{"formula": "O_As near the interface of Al₂O₃ on In₀.₅Ga₀.₅As(001) with As termination", "case": "4.4 Å from interface 1 toward the In₀.₅Ga₀.₅As bulk, top As-terminated (001) In₀.₅Ga₀.₅As/Al₂O₃ boundary, bonds to 2 Ga + 2 In", "xc": "TASK", "remark": "one site in one model; includes a wider rearrangement of the stack; the same calculation in HSE06 missed its lab check", "Fermi level position above the In₀.₅Ga₀.₅As VBM where the stable charge state changes between +1 and -1 [eV]": 0.45}